{"formula": "CdSe1−xOx (x = 0.068)", "sg": "P63mc", "case": "chemically disordered alloy", "xc": "HSE06 hybrid DFT", "calculated E_g^SOC [eV]": 1.23}
{"formula": "Sr3Si0.25Ge0.75O", "sg": "Pnma", "case": "chemically disordered alloy", "xc": "HSE06 hybrid DFT", "calculated E_g^SOC [eV]": 0.67, "calculated band gap bowing parameter [eV]": 0.07}
{"formula": "GaxP1−xN (x = 0.75)", "sg": "P63mc", "case": "chemically disordered alloy", "xc": "HSE06 hybrid DFT", "remark": "The cell didn't keep the structure that is given, since its atoms moved up to 1.6 Å from their sites, so its values are those of a distorted form", "calculated E_g^SOC [eV]": 1.49}
{"formula": "Mg4Pd3Au", "sg": "R-3m", "xc": "r2SCAN meta-GGA", "calculated E_g^SOC [eV]": 0.00}